First-principles data

Formula  Symmetry  Functional  Result
Li4GaF7  No. 216  r²SCAN+rVV10  self-trapped hole (STH) level above Ev 4.78 eV; EST (hole) 1.972 eV
liberite (Li2BeSiO4)  -  r2SCAN  self-trapped hole (STH) level above Ev 2.38 eV; EST (hole) 0.831 eV
orthorhombic MgGeN2  No. 33  r2SCAN  self-trapped hole (STH) level above Ev 0.59 eV; EST (hole) 0.04 eV
Mg2InAsN4  No. 31  r2SCAN  self-trapped hole (STH) level above Ev 0.65 eV; EST (hole) 0.15 eV
BiTaO4  Pnna  r2SCAN  self-trapped hole (STH) level above Ev 1.54 eV; EST (hole) 0.423 eV
Sr2ScSbO6  P21/c  r2SCAN  self-trapped hole (STH) level above Ev 1.43 eV; EST (hole) 0.473 eV
delafossite LaCuO2  R-3m  r²SCAN+rVV10  self-trapped hole (STH) level above Ev 0.97 eV; EST (hole) 0.40 eV
Ga10Si2O19  No. 6  r2SCAN  self-trapped hole (STH) level above Ev 2.28 eV; EST (hole) 0.962 eV
Ca3WO6  No. 14  r2SCAN  self-trapped hole (STH) level above Ev 2.24 eV; EST (hole) 0.90 eV; energy level above the VBM of a hole self-trapped on O 2.24 eV
Li10SiP2S12  No. 1  r2SCAN  self-trapped hole (STH) level above Ev 1.69 eV; EST (hole) 0.62 eV
Zr3GeO8  I-42m  r2SCAN  self-trapped hole (STH) level above Ev 1.36 eV; EST (hole) 0.425 eV
LiBiO3  No. 56  r2SCAN  self-trapped hole (STH) level above Ev 1.08 eV; EST (hole) 0.374 eV
Cs2MgFe(CN)6  No. 225  r²SCAN+rVV10  self-trapped hole (STH) level above Ev 0.97 eV; EST (hole) 0.42 eV
ferroelectric LiNbO3  No. 161  r2SCAN  self-trapped hole (STH) level above Ev 2.09 eV; EST (hole) 0.73 eV
pyrochlore La2Zr2O7  -  r2SCAN  self-trapped hole (STH) level above Ev 1.74 eV; EST (hole) 0.59 eV; energy level above the VBM of a hole self-trapped on O 1.74 eV
Ba2CuO2I  No. 11  r2SCAN  self-trapped hole (STH) level above Ev 1.16 eV; EST (hole) 0.52 eV